Simulation summary

r2SCAN meta-GGA run on Ca2Pd6Sb (R-3m), (01-15) surface finished: surface energy = 1.13 J/m2
r²SCAN+rVV10 run on (100) Ta3MoS8 surface (No. 8) finished: surface energy = 0.20 J/m2
r2SCAN meta-GGA run on (211) CaPd4Sb2 surface (No. 136) finished: surface energy = 0.92 J/m2
DFT-LDA run on (061) HoGeSi surface (No. 63) finished: surface energy = 1.12 J/m2
r2SCAN meta-GGA run on Sc3Cu4Si4 (Immm), (001) surface finished: surface energy = 1.83 J/m2
r2SCAN meta-GGA run on Co14Ni (P42/mnm), (110) surface finished: surface energy = 2.44 J/m2
r2SCAN meta-GGA run on Pr3Re2O9 (P-1), (1-11) surface finished: surface energy = 1.01 J/m2
r²SCAN+rVV10 run on (001) GdSbBr6 surface (No. 5) finished: surface energy = 0.09 J/m2
r²SCAN+rVV10 run on (0001) Y6Cu2Ag surface (No. 189) finished: surface energy = 1.28 J/m2
r²SCAN+rVV10 run on (01-15) InSbSe surface (No. 164) finished: surface energy = 0.50 J/m2
r2SCAN meta-GGA run on (110) YIrSi surface (No. 198) finished: surface energy = 1.72 J/m2
r2SCAN meta-GGA run on (100) NaCl-type scandium monoarsenide surface finished: surface energy = 0.74 J/m2
r²SCAN+rVV10 run on Bi3TeS6 (P-1), (10-3) surface (remark: may be polar) finished: surface energy = 0.32 J/m2
r2SCAN meta-GGA run on CaPtCd (Pnma), (101) surface finished: surface energy = 0.94 J/m2
r²SCAN+rVV10 run on K2TiO3 (Cmcm), (201) surface finished: surface energy = 0.67 J/m2
r2SCAN meta-GGA run on (100) ordered ZnGeAs0.5P1.5 surface (No. 5) finished: surface energy = 0.91 J/m2
r2SCAN meta-GGA run on (011) MnFeB surface (No. 12) finished: surface energy = 2.44 J/m2
r2SCAN meta-GGA run on (210) Sc3Si surface (No. 86) finished: surface energy = 1.43 J/m2
r2SCAN meta-GGA run on (110) TaMo2O6 surface (No. 136) finished: surface energy = 1.20 J/m2
r2SCAN meta-GGA run on Rb2Mo3O10 (C2/c), (100) surface finished: surface energy = 0.20 J/m2
r2SCAN meta-GGA run on (201) L10 VPt surface finished: surface energy = 2.54 J/m2
r2SCAN meta-GGA run on (111) Sr5Al6O14 surface (No. 36) finished: surface energy = 1.11 J/m2
r2SCAN meta-GGA run on (010) Nb5AlC2 surface (No. 71) finished: surface energy = 2.31 J/m2
r2SCAN meta-GGA run on (010) Ag5TlIn7 surface (No. 44) finished: surface energy = 0.51 J/m2
r²SCAN+U run on (011) TiVO4 surface (No. 20) finished: surface energy = 0.95 J/m2
r2SCAN meta-GGA run on Mg8HgBe7Te16 (I-4), (114) surface finished: surface energy = 0.35 J/m2
r2SCAN meta-GGA run on CsCl-type LaIn (Pm-3m), (111) surface finished: surface energy = 0.91 J/m2
r2SCAN meta-GGA run on CoGa7Si8O28 (P1), (010) surface (remark: may be polar) finished: surface energy = 1.26 J/m2
r2SCAN meta-GGA run on TiGe2 (P6222), (10-11) surface finished: surface energy = 1.25 J/m2
r2SCAN meta-GGA run on (211) La2Pd2Pb surface (No. 127) finished: surface energy = 0.91 J/m2
r2SCAN meta-GGA run on (101) La11InGa20O48 surface (No. 22) finished: surface energy = 1.43 J/m2
r2SCAN meta-GGA run on cubic perovskite strontium ferrate(IV) (No. 221), (210) surface plane finished: surface energy = 1.22 J/m2